Simulation summary

ωB97M-V/SMD//B3LYP-D4 with no outer waters gives aqueous [TeO2(C2H4NO2)2(OH)]⁻ (distorted octahedral, singlet, ligand bound by 2 amine N and 1 carboxyl O; ligand, in any protonation state: glycinate) a Wiberg bond order from Te to the ligand's carboxyl O of 0.37, a lowest Wiberg bond order from Te to the ligand's amine N of 0.38, a highest Wiberg bond order from Te to the ligand's amine N of 0.40, a lowest Wiberg bond order from Te to oxo of 0.93, a highest Wiberg bond order from Te to oxo of 0.96 and a Wiberg bond order from Te to hydroxide of 0.57.